crystal	symmetry	method	bulk modulus K [GPa]
AuCuCs₂I₆	I4/mmm, tetragonal	DFT (PBEsol)	14